Simulation summary

r2SCAN run on Ti3Ni2RhGa3 [P-62m] finished: shear modulus = 72.3 GPa, Young's modulus = 189 GPa, Poisson ratio = 0.31, density = 7.54 g/cm³, hydrostatic bulk modulus = 164 GPa, universal anisotropy index = 0.42
r2SCAN run on orthorhombic Rh-Pt-Sn compound Rh3Pt3Sn2 [No. 47] finished: electrons per atom (filled shells, Sn 5p) = 2.5, band centre from the Fermi level (filled shells, Sn 5p) = -4.70 eV
r2SCAN+rVV10 shifted to the HSE06 gap run on tetragonal potassium tetrachloropalladate(II) [No. 123] finished: refractive index at long wavelengths = 1.73, electronic permittivity = 2.99, refractive index at 589 nm = 1.77, birefringence at long wavelengths = 0.199, birefringence at 589 nm = 0.229, Abbe number = 26 [expt.: refractive index 1.71 (at 589 nm, in the basal plane)]
r2SCAN+U run on monoclinic strontium iron fluoride (SrFeF5) [No. 8] finished: mean Bader charge (Sr) = 1.75 e, mean Bader charge (Fe) = 2.15 e, mean Bader charge (F) = -0.78 e
r2SCAN run on tetragonal gadolinium silver sulfide (GdAgS2) [No. 92] finished: bulk modulus = 53 GPa
r2SCAN run on monoclinic indium tin fluoride (InSnF7) [No. 14] finished: shear modulus = 37.9 GPa, Young's modulus = 93.7 GPa, Poisson ratio = 0.24, density = 5.07 g/cm³, hydrostatic bulk modulus = 55.1 GPa, universal anisotropy index = 1.4
r2SCAN+rVV10 run on orthorhombic K4Au2SbAs [No. 38] finished: theoretical band gap = 1.21 eV
HSE06 run on rhombohedral stannum indium sulfide [No. 160] finished: theoretical band gap = 1.25 eV [expt.: In4SnS8 (cubic, Fd-3m): optical gap 2.08 eV (powder, 298 K, diffuse reflectance Tauc plot)]
r2SCAN+U run on triclinic MgMn2(PO4)2F2 [No. 2] finished: electrons per atom (filled shells, Mn 3d) = 4.8, band centre from the valence band top (filled shells, Mn 3d) = -3.33 eV, electrons per atom (filled shells, P 3p) = 1.0, band centre from the valence band top (filled shells, P 3p) = -5.46 eV, electrons per atom (filled shells, O 2p) = 5.1, band centre from the valence band top (filled shells, O 2p) = -3.28 eV
r2SCAN run on tetragonal Ta-Ag-Au compound TaAgAu4 [No. 123] finished: plasma frequency = 5.91 eV, rms Fermi velocity = 7.31 ×10⁵ m/s, resistivity times mean free path = 11.2 ×10⁻¹⁶ Ω m², lowest plasma frequency = 4.67 eV, highest plasma frequency = 6.45 eV, resistivity times mean free path along best axis = 9.33 ×10⁻¹⁶ Ω m²
r2SCAN run on hexagonal La-Rh-In-Al compound La3RhIn2Al3 [No. 189] finished: elastic constant (C11) = 91.4 GPa, elastic constant (C12) = 48.9 GPa, elastic constant (C13) = 49.3 GPa, elastic constant (C33) = 120 GPa, elastic constant (C44) = 58.5 GPa
HSE06 run on SrZr3O4F6 [Fm-3m] finished: theoretical least direct gap = 6.40 eV, theoretical band gap with spin-orbit coupling = 6.40 eV
r2SCAN run on hexagonal yttrium nickel germanide (Y6NiGe2) [No. 189] finished: plasma frequency = 1.74 eV, rms Fermi velocity = 1.82 ×10⁵ m/s, resistivity times mean free path = 35.3 ×10⁻¹⁶ Ω m², lowest plasma frequency = 1.23 eV, highest plasma frequency = 2.46 eV, resistivity times mean free path along best axis = 19.7 ×10⁻¹⁶ Ω m²
r2SCAN+rVV10 run on CeCdI6 [P-31m] finished: electrons per atom (filled shells, Ce 5d) = 2.2, electrons per atom (filled shells, Ce 4f) = 1.1, band centre from the valence band top (filled shells, Ce 4f) = -0.79 eV, electrons per atom (filled shells, Cd 4d) = 10, band centre from the valence band top (filled shells, Cd 4d) = -7.97 eV, electrons per atom (filled shells, I 5p) = 5.3
r2SCAN+U run on Sr4LaMn5O15 [C2/m] finished: mean electron effective mass = 0.20 electron masses
r2SCAN run on β-Ni3Sb, Mössbauer signal from 121Sb nuclei finished: isomer shift against InSb (Sb) = 3.57 mm/s, quadrupole coupling (Sb) = 0.00 mm/s
r2SCAN+rVV10 run on monoclinic Ba2Sn2Sb2P [No. 12] finished: field gradient Vzz (Sb) = -22.5 ×10²¹ V/m², field gradient's asymmetry (Sb) = 0.27, quadrupole coupling size (Sb) = 296 MHz, highest NQR line (Sb) = 87.5 MHz, field gradient Vzz (P) = 11.1 ×10²¹ V/m², field gradient's asymmetry (P) = 0.24
r2SCAN run on Ca2Ir3O8 [C2/m] finished: nearest neighbours (Ir–O) = 1.97 Å, nearest neighbours (Ca–O) = 2.32 Å
r2SCAN run on hexagonal scandium gallium antimonide (Sc6GaSb2) [No. 189] finished: elastic constant (C11) = 136 GPa, elastic constant (C12) = 53.9 GPa, elastic constant (C13) = 46.2 GPa, elastic constant (C33) = 120 GPa, elastic constant (C44) = 47.8 GPa
r2SCAN+rVV10 shifted to the HSE06 gap run on GdHBrCl [P-3m1] finished: refractive index at 589 nm (across c) = 2.05, refractive index at 589 nm (along c) = 1.96
r2SCAN with spin–orbit coupling run on monoclinic KAgP2O6 [No. 14] finished: valence spin splitting = 0.00 meV, valence spin splitting coefficient α = 0.00 eV Å, conduction spin splitting = 0.00 meV, conduction spin splitting coefficient α = 0.00 eV Å
r2SCAN+rVV10 run on orthorhombic C18H12ClCu2N4O2 [No. 40] finished: elastic constant (C44) = 1.6 GPa, elastic constant (C55) = 11.0 GPa, elastic constant (C66) = 1.7 GPa
r2SCAN run on Ca5Al2N4 [Cmce] finished: mean Bader basin volume (Ca) = 14.0 Å³, mean Bader basin volume (Al) = 16.4 Å³, mean Bader basin volume (N) = 20.7 Å³
r2SCAN run on trigonal rubidium silver fluoride (Rb3Ag2F9) [No. 164] finished: mean Bader basin volume (Rb) = 24.9 Å³, mean Bader basin volume (Ag) = 12.2 Å³, mean Bader basin volume (F) = 15.5 Å³
r2SCAN run on orthorhombic Mo-Ru-Al compound MoRu6Al5 [No. 71], Mössbauer signal from 99Ru nuclei finished: mean isomer shift against Ru metal = -0.34 mm/s
r2SCAN run on RhPdSn [Pnma] finished: states at the Fermi level per eV per atom of its element (Rh 4d) = 0.79, states at the Fermi level per eV per atom of its element (Pd 4d) = 0.38, states at the Fermi level per eV per atom of its element (Sn 5s) = 0.062, states at the Fermi level per eV per atom of its element (Sn 5p) = 0.36
r2SCAN+U run on rhombohedral nickel chromium tin oxide (Ni2CrSnO6) [No. 146] finished: mean Bader charge (Ni) = 1.37 e, mean Bader charge (Cr) = 1.96 e, mean Bader charge (Sn) = 2.55 e, mean Bader charge (O) = -1.21 e
r2SCAN+rVV10 run on Al2BiSb [I-42d] finished: shear modulus = 29.1 GPa, Young's modulus = 73.6 GPa, Poisson ratio = 0.26, density = 5.24 g/cm³, hydrostatic bulk modulus = 51.9 GPa, universal anisotropy index = 0.51
r2SCAN run on orthorhombic Zr-Fe-Ag compound Zr6Fe2Ag [No. 71] finished: formation energy = 0.04 eV per atom
r2SCAN run on Ba2AuIn4Ge3 [P-4m2] finished: unscreened plasma energy of free electrons = 3.14 eV, least unscreened plasma energy over polarisations = 1.24 eV, lowest plasmon = 11.16 eV, plasmonic quality −ε1/ε2 at 633 nm = 0.04, sunlight absorbed by an opaque piece = 39 %, daylight through a 10 nm film = 21 %
r2SCAN shifted to the HSE06 gap run on monoclinic Na2S4O6·2H2O [No. 5] finished: onset of direct absorption at 1 per μm = 4.94 eV, theoretical onset above band gap = 0.00 eV, onset of direct absorption at 10 per μm = 4.96 eV, direct absorption at 589 nm = 0.00 per μm, efficiency of an ideal solar cell 0.5 μm thick by direct absorption = 0.0 %
r2SCAN with spin–orbit coupling run on rhombohedral rubidium potassium mercury fluoride (Rb3K3HgF8) [No. 166] finished: valence spin splitting = 0.00 meV, valence spin splitting coefficient α = 0.00 eV Å, conduction spin splitting = 0.00 meV, conduction spin splitting coefficient α = 0.00 eV Å